Computed values

formula	space group	case	theory	remark	substitution energy [eV]
hexagonal InCu	P6₃/mmc, No. 194	tin substitutional on indium (Sn_In), 1 in 12	hybrid DFT (HSE06)	-	0.13
rhombohedral In₃Te₄	R3̄m, No. 166	hafnium substitutional on indium (Hf_In) (site 2 of 2), 1 in 12	DFT (r2SCAN)	doubtful: it includes the strain energy of another functional's geometry	-1.01
rhombohedral Ga₂SrB₂O₇	R32, No. 155	germanium substitutional on boron (Ge_B), 1 in 8	PET-OMat-S+D3(BJ) (machine-learned potential)	-	3.41
orthorhombic Zn₃CdSe₄	Amm2, No. 38	tellurium substitutional on selenium (Te_Se) (next to 2 Cd and 2 Zn), 1 in 16	r2SCAN+D4	doubtful: it includes the strain energy of another functional's geometry	0.85
trigonal Al₂Au₂MgBa	P3̄m1, No. 164	potassium substitutional on barium (K_Ba), 1 in 9	hybrid DFT (HSE06)	-	1.35
monoclinic SnGe₃Si	Cm, No. 8	gallium substitutional on germanium (Ga_Ge) (site 4 of 6), 1 in 18	DFT (LDA)	doubtful	0.05
hexagonal Rh₆LaSi₃Sb	P6̄m2, No. 187	germanium substitutional on silicon (Ge_Si), 1 in 9	DFT (PBEsol)	-	0.48
alpha-tantalum hemicarbide	P3̄m1, No. 164	scandium substitutional on tantalum (Sc_Ta), 1 in 18	SevenNet-l3i5 (machine-learned potential)	-	0.32
A7 antimony	-	substitutional copper atom (Cu_Sb), 1 in 32	DFT (PBEsol)	-	1.11
tetragonal dihafnium silicide	I4/mcm, No. 140	platinum substitutional on hafnium (Pt_Hf), 1 in 16	DFT (LDA)	doubtful: it includes the strain energy of another functional's geometry	0.57
monoclinic Ga₅Rh₆Sc	C2/m, No. 12	germanium substitutional on gallium (Ge_Ga) (site 3 of 3), 1 in 15	r2SCAN+SOC	doubtful: it includes the strain energy of another functional's geometry	0.99
orthorhombic Al₂InScN₄	Pmm2, No. 25	lead substitutional on aluminum (Pb_Al) (site 1 of 2), 1 in 8	DFT (PBEsol)	-	6.60
orthorhombic K₂SiAs₂	Ibam, No. 72	gallium substitutional on silicon (Ga_Si), 1 in 10	PET-MAD-S 1.6 (machine-learned potential)	-	-0.14
tetragonal RhIrNb₂	P4/mmm, No. 123	hafnium substitutional on niobium (Hf_Nb), 1 in 16	PET-OMat-S (machine-learned potential)	-	-0.74
monoclinic Ga₂Ni₄La₃	C2/m, No. 12	cadmium substitutional on gallium (Cd_Ga), 1 in 6	rev-vdW-DF2	doubtful: it includes the strain energy of another functional's geometry	1.01
rhombohedral Nb₃ZrC₄	R3̄m, No. 166	silicon substitutional on carbon (Si_C) (next to 3 Nb and 3 Zr), 1 in 16	DFT (r2SCAN)	-	3.39
Ag2GaAlO4	I-4	Zn substituting for Ga, 1 in 4	DFT (LDA)	doubtful: it includes the strain energy of another functional's geometry	2.29
Li2CuO2	C2/m	Mg substituting for Li, 1 in 12	DFT (PBEsol)	-	-0.51
monoclinic Pb₄SSe₂Te	P2/m, No. 10	antimony substitutional on tellurium (Sb_Te), 1 in 4	DFT (PBEsol)	doubtful	1.22
CuAu-ordered copper aluminum diselenide	-	lead substitutional on copper (Pb_Cu), 1 in 8	rVV10	-	1.48
monoclinic AlCu₂Zr₅	C2/m, No. 12	silicon substitutional on aluminum (Si_Al), 1 in 4	DFT (PBEsol)	doubtful: it relaxed to a cell whose proportions differ from the given one's by over 8%	-0.54
orthorhombic Ge₈SiC	Imm2, No. 44	antimony substitutional on silicon (Sb_Si), 1 in 5	DFT (PBEsol)	-	0.67
tetragonal V₂BaP₂	I4/mmm, No. 139	sulfur substitutional on phosphorus (S_P), 1 in 10	r2SCAN+SOC	-	-0.81
orthorhombic TlMgKSiTe₄	I222, No. 23	silver substitutional on magnesium (Ag_Mg), 1 in 4	mBEEF	doubtful: it includes the strain energy of another functional's geometry	2.31